Simulation summary

According to rev-vdW-DF2, *MoF<sub>6</sub> + *B → *MoF<sub>5</sub> + *BF on Mo(110) (remark: this method missed its lab check; an adsorbed state has a lower form, perhaps behind a barrier; further bonds break past the saddle) has a reaction barrier referenced to the separately adsorbed reactants of 0.90 eV.

At the RPBE//rev-vdW-DF2 level, *NH<sub>2</sub> + *O → *NH + *OH on Rh(211) shows a reaction barrier referenced to the separately adsorbed reactants of 1.37 eV.